Calculated properties

[r2SCAN meta-GGA] Nb3C2N (#164): heat of formation = -0.80 eV per atom
[r2SCAN meta-GGA] Gd2AuBi4 (#115): heat of formation = -0.61 eV per atom
[GGA-PBE] Y2MgSi2 (P4/mbm): heat of formation = -0.74 eV per atom
[r2SCAN meta-GGA] zincblende BeO: heat of formation = -2.97 eV per atom [measured: BeO (P63mc): formation enthalpy -611 kJ/mol (from combustion enthalpy of the element)]
[GGA-PBE] Y8Th3Co6Cd2 (#8): heat of formation = -0.18 eV per atom
[r2SCAN meta-GGA] Gd3Ag2Al7 (#166): heat of formation = -0.49 eV per atom
[GGA-PBE] PbI2 (#139): heat of formation = -0.51 eV per atom [measured: PbI2 (CdI2 type, P-3m1): formation enthalpy -175 kJ/mol]
[r2SCAN meta-GGA] NaCuCdS2 (#156): heat of formation = -0.81 eV per atom
[r2SCAN+rVV10] Rb5Pb2Cr4O8 (#8): heat of formation = -1.77 eV per atom
[r2SCAN meta-GGA] NaLi3F4 (R-3m): heat of formation = -3.08 eV per atom
[r2SCAN meta-GGA] AgCrS2 (#166): heat of formation = -0.74 eV per atom
[r2SCAN meta-GGA] BaLaZnOsO6 (#146): heat of formation = -2.35 eV per atom
[r2SCAN+rVV10] Mg5As3H (P-43m): heat of formation = -0.43 eV per atom
[r2SCAN+U] AgNiF3 (#44): heat of formation = -1.85 eV per atom
[r2SCAN meta-GGA] Rb2TlAgS2 (C2): heat of formation = -0.79 eV per atom
[r2SCAN+rVV10] Cs3TiS4 (#25): heat of formation = -1.51 eV per atom
[r2SCAN+rVV10] NdSn2Sb2 (Fmmm): heat of formation = -0.53 eV per atom
[GGA-PBEsol] Re7B3 (#186): heat of formation = -0.24 eV per atom
[r2SCAN meta-GGA] Cs4Na12Ba (P-6m2): heat of formation = 0.03 eV per atom
[r2SCAN meta-GGA] ZrCo6Ga6 (#71): heat of formation = -0.29 eV per atom
[r2SCAN meta-GGA] RaTi2As2O (P4/mmm): heat of formation = -1.77 eV per atom
[r2SCAN+rVV10] RbHgInF6 (#47): heat of formation = -2.44 eV per atom
[r2SCAN meta-GGA] Rh4Pt2Al7 (#166): heat of formation = -1.14 eV per atom
[GGA-PBE] Li4YNiSi3 (P4/nmm): heat of formation = -0.47 eV per atom
[r2SCAN meta-GGA] Li4ZnF6 (#162): heat of formation = -2.97 eV per atom
[r2SCAN meta-GGA] Nd13Rh4Sb9Te4 (#146), NM calculation: heat of formation = -1.37 eV per atom
[r2SCAN meta-GGA] quaternary Heusler VFeCoSi: heat of formation = -0.41 eV per atom
[r2SCAN meta-GGA] Li3Sc3Pt2Sn3 (P3m1): heat of formation = -0.81 eV per atom
[GGA-PBE] Hf2TaB2C2 (#71): heat of formation = -0.33 eV per atom
[r2SCAN+U] Mn2TeO6 (P-31m): heat of formation = -1.54 eV per atom
[r2SCAN+rVV10] Li2PtGa (#216): heat of formation = -0.67 eV per atom
[r2SCAN meta-GGA] Ba2Bi2O5 (#12): heat of formation = -1.97 eV per atom